Calculated properties

HfZr17Zn3N3 [P1] | DFT-r2SCAN | near-Fermi-level density of states (DOS, window half-width ≈ 0.4 eV) 0.765 states/eV per atom
YAu3Ga2 [C2/m] | WC | near-Fermi-level density of states (DOS, window half-width ≈ 0.4 eV) 0.353 states/eV per atom
Ag3SiTe4 [Pmn21] | DFT-HSE06 | near-Fermi-level density of states (DOS, window half-width ≈ 0.4 eV) 0.467 states/eV per atom
B2 rhodium aluminide | DFT-HSE06 | near-Fermi-level density of states (DOS, window half-width ≈ 0.4 eV) 0.189 states/eV per atom
La2Au4CuGa3 [P-4m2], Ni substituting for Au (site 2 of 3), 1 in 16 | DFT-PBEsol | near-Fermi-level density of states (DOS, window half-width ≈ 0.4 eV) 0.593 states/eV per atom
MgCu2SbS4 [I-42m] | r2SCAN+SOC | near-Fermi-level density of states (DOS, window half-width ≈ 0.4 eV) 0.311 states/eV per atom
BaSrGe2 [Pmc21], neutral Sr vacancy, 32-atom cell | N12 | near-Fermi-level density of states (DOS, window half-width ≈ 0.4 eV) 0.490 states/eV per atom
4Hb-tantalum disulfide, Na incorporated on the Ta sublattice (site 2 of 2), 1 in 12 | r2SCAN+D3(BJ) | near-Fermi-level density of states (DOS, window half-width ≈ 0.4 eV) 0.466 states/eV per atom
WFePd6 [P4/mmm], neutral Pd-on-Fe antisite, 32-atom cell | vdW-DF2 | near-Fermi-level density of states (DOS, window half-width ≈ 0.4 eV) 0.839 states/eV per atom | spin polarization near the Fermi level -33.10 % | total spin magnetic moment of the cell 12.03 Bohr magnetons | maximum site-projected spin moment 3.154 Bohr magnetons
VRh6Al [P4/mmm], Ni incorporated on the Rh sublattice (site 2 of 2), 1 in 24 | DFT-r2SCAN | near-Fermi-level density of states (DOS, window half-width ≈ 0.4 eV) 0.777 states/eV per atom
211 MAX phase Ta2AlC, Hg incorporated on the Al sublattice, 1 in 8 | DFT-HSE06 | near-Fermi-level density of states (DOS, window half-width ≈ 0.4 eV) 0.271 states/eV per atom
Pd3AuTe8 [C2/m] | HISS | near-Fermi-level density of states (DOS, window half-width ≈ 0.4 eV) 0.375 states/eV per atom